Calculated properties

At the HSE06 ΔSCF on r2SCAN+rVV10 geometries level, an N atom (in C2H6N; bonded to 2 C, and to Al of the surface) of the adsorbed product of the step Hf(NMe2)4 → Hf(NMe2)3* + NMe2* on bare AlN(10-10) (coverage 1.08 per nm²) (remark: its lab check passed, but had no case like this; the product may have lower forms) shows an E_B(N 1s) (adsorbate-free surface E_vac = 0, calibrated to one experimental line) of 402.72 eV and a N 1s relative binding energy (substrate line set to zero) of 1.60 eV.